Calculated properties

trigonal Zn2MgS2Se (space group P3m1), (0001) in-plane biaxial strain of +3%; revPBE; strain energy 13.87 meV/atom; average in-plane normal stress (+ tensile, − compressive) 3.145 GPa
tetragonal ordered Rb0.6Na0.4Br (space group I4/mmm), (001)-plane biaxial strain: +4.5%, cell clamped out of plane; PET-MAD-S 1.6+D3(BJ) (machine-learned potential); strain energy 16.38 meV/atom; average in-plane normal stress (+ tensile, − compressive) 1.447 GPa
trigonal AlGa5P6 (space group P3m1), strained +4.5% in shear between [0001] and [1-100]; GFN1-xTB (tight binding); strain energy 4.575 meV/atom; shear component of the stress tensor 1.454 GPa
Ag6GeCrS8 (space group Pm), -1% biaxial strain in the (010) plane; DFT-PBEsol; strain energy 1.001 meV/atom; average in-plane normal stress (+ tensile, − compressive) -0.756 GPa
cubic perovskite potassium trifluorozincate (space group Pm-3m), uniaxial strain ε = -2.4% along [001]; MACE-MPA-0 (machine-learned potential); strain energy 2.437 meV/atom; applied uniaxial stress (σ > 0 for tension) -2.360 GPa
β-cuprous chloride, uniaxial strain ε = -2% along [1-100]; GFN1-xTB (tight binding); strain energy 0.933 meV/atom; applied uniaxial stress (σ > 0 for tension) -0.703 GPa
orthorhombic NbTaTiN3 (space group Pmm2), +2% uniaxial deformation along [001], cell otherwise fixed; PET-MAD-S 1.6 (machine-learned potential); strain energy 6.898 meV/atom; applied uniaxial stress (σ > 0 for tension) 10.37 GPa
antiperovskite SnCa3O (space group Pm-3m), strained +2.4% in shear between [001] and [110]; WC; strain energy 2.159 meV/atom; shear component of the stress tensor 1.325 GPa
Fe3Co2Ni7 (space group P-4m2), -1.2% biaxial strain in the (001) plane; SevenNet-0 (machine-learned potential); strain energy 1.551 meV/atom; average in-plane normal stress (+ tensile, − compressive) -1.735 GPa
CdZn3Se3Te (space group Cm), -2.4% uniaxial strain along [010]; MACE-MPA-0 (machine-learned potential); strain energy 2.497 meV/atom; applied uniaxial stress (σ > 0 for tension) -1.256 GPa
rhombohedral barium titanium oxide, (0001) in-plane biaxial strain of -1.6%; DFT-PBE; strain energy 6.640 meV/atom; average in-plane normal stress (+ tensile, − compressive) -4.931 GPa
orthorhombic ordered CdSe0.5S0.5 (space group Pmn21), (001) in-plane biaxial strain of +1%; revPBE; strain energy 0.667 meV/atom; average in-plane normal stress (+ tensile, − compressive) 0.386 GPa
TaMo5 (space group Cmmm), +2% biaxial strain in the (001) plane, other dimensions held; MACE-MPA-0 (machine-learned potential); strain energy 27.46 meV/atom; average in-plane normal stress (+ tensile, − compressive) 12.90 GPa
Fe2PtNi5 (space group Pmm2), +3% uniaxial strain along [001], other dimensions held; PET-OMat-S (machine-learned potential); strain energy 8.024 meV/atom; applied uniaxial stress (σ > 0 for tension) 7.247 GPa
B2 rubidium iodide, (001)-plane biaxial strain: +2%, cell clamped out of plane; DFT-PBE; strain energy 3.622 meV/atom; average in-plane normal stress (+ tensile, − compressive) 0.589 GPa
rock-salt silver(I) chloride (space group Fm-3m), strained +1.5% in shear between [001] and [110]; MACE-MPA-0+D3(BJ) (machine-learned potential); strain energy 0.064 meV/atom; shear component of the stress tensor 0.064 GPa
ordered In0.75Ga0.25Se, sheet, +1% equibiaxial in-plane strain; PET-MAD-S 1.6+D3(BJ) (machine-learned potential); strain energy 1.584 meV/atom; mean normal membrane stress (tension positive) 0.735 N/m
trigonal Sn3S2Se4 (space group P3m1), uniaxial strain ε = +1.5% along [1-100]; r²SCAN+D3(BJ); strain energy 1.801 meV/atom; applied uniaxial stress (σ > 0 for tension) 1.549 GPa
aluminium antimonide, (001) in-plane biaxial strain of +1.5%; PBE+D3; strain energy 3.342 meV/atom; average in-plane normal stress (+ tensile, − compressive) 1.187 GPa
AuHgPbP2 (space group Cm), -1.2% uniaxial strain along [001]; PET-OMat-S (machine-learned potential); strain energy 0.298 meV/atom; applied uniaxial stress (σ > 0 for tension) -0.352 GPa
indium(III) phosphide, uniaxial strain ε = -1.5% along [110]; optB88-vdW; strain energy 1.533 meV/atom; applied uniaxial stress (σ > 0 for tension) -1.235 GPa
8H-zinc(II) sulfide (space group P63mc), (10-10) in-plane biaxial strain of +0.5%; Stillinger-Weber (force field); strain energy 0.282 meV/atom; average in-plane normal stress (+ tensile, − compressive) 0.454 GPa
W3O8 (space group Cmmm), +1.5% biaxial strain in the (001) plane, other dimensions held; CHGNet 0.3.0 (machine-learned potential); strain energy 9.546 meV/atom; average in-plane normal stress (+ tensile, − compressive) 8.196 GPa
InGaAl8As10 (space group Cm), +1% biaxial strain in the (100) plane; PET-OMat-S (machine-learned potential); strain energy 2.050 meV/atom; average in-plane normal stress (+ tensile, − compressive) 1.349 GPa